r²SCAN+rVV10 gives orthorhombic BiSbO3 (space group Pnnm) an elastic constant (C11) of 41.5 GPa, an elastic constant (C12) of 18.9 GPa, an elastic constant (C13) of 17.6 GPa, an elastic constant (C22) of 54.0 GPa, an elastic constant (C23) of 16.5 GPa and an elastic constant (C33) of 172 GPa.

DFT-r2SCAN predicts that cubic NbCo4Ga (space group F-43m) has a magnetisation of 0.94 T and a spin polarisation at Fermi level of -82 %.

DFT-r2SCAN predicts that cubic Hf3Co6Si2 (space group Im-3m) has a sizes of spin moments (with spin-orbit coupling, Hf) of 0.15 μB, a sizes of spin moments (with spin-orbit coupling, Co) of 0.98 μB and a net spin moment (with spin-orbit coupling) of 4.53 μB per formula unit.

DFT-r2SCAN predicts that orthorhombic Y4PtGa3 (space group Imm2) has an energy of formation of -0.89 eV/atom.

r²SCAN+rVV10 shifted to the HSE06 gap gives WMoTe3Se (space group P3m1) a calculated onset above band gap of 0.75 eV, an onset of direct absorption at 10 per μm of 1.67 eV, a direct absorption at 589 nm of 30 per μm and an efficiency of an ideal solar cell 0.5 μm thick by direct absorption of 11.4 %.

DFT-r2SCAN predicts that orthorhombic IrCu5Zn6 (space group Cmmm) has an absorption of a small sphere in water (400 to 700 nm) of 21 μm²/μm³ and an absorption of a small sphere in water (700 to 1350 nm) of 2.7 μm²/μm³.

r²SCAN+rVV10 gives monoclinic SrBiCuSe3 (space group P2_1/m) an electron density of states mass of 0.88 m_e, an effective density of conduction states at 300 K of 2.1e+19 per cm³, a distance to the next conduction band of 0.32 eV, a hole mass of 1.3 m_e, a hole density of states mass of 4.5 m_e and an effective density of valence states at 300 K of 2.4e+20 per cm³.

r²SCAN+U shifted to the HSE06 gap predicts that Ca2NiAsO6 (space group P21/m) has a refractive index at long wavelengths of 2.79, an electronic permittivity of 7.78, a refractive index at 589 nm of 1.67, a birefringence at long wavelengths of 1.116, a birefringence at 589 nm of 0.940 and an onset of direct absorption at 1 per μm of 1.21 eV.